Computed values

According to PBEsol on HSE06 geometries, O on N's site in wurtzite AlN in P63mc (charge 0, spin 1/2, about Cs symmetry, nucleus: Al with 3 N at 1.88 to 1.94 Å and 1 O at 2.03 Å, with the most spin, mean of 2 alike) (remark: this charge is never the stable one; the isotropic part lacks core polarization) has an isotropic ²⁷Al hyperfine coupling a of 188 MHz and an axial ²⁷Al hyperfine coupling b (A∥ = a + 2b) of 12.8 MHz.
According to r2SCAN on HSE06 geometries, a Fe<sub>i</sub> center in sapphire (aluminium oxide) (charge +1, spin 3/2, about Ci symmetry, nucleus: Al with 6 O at 1.84 to 1.97 Å, 3.68 Å from the atom with the most spin, mean of 2 alike) (remark: the isotropic part lacks core polarization) has an isotropic ²⁷Al hyperfine coupling a of 1.73 MHz and an axial ²⁷Al hyperfine coupling b (A∥ = a + 2b) of 0.47 MHz.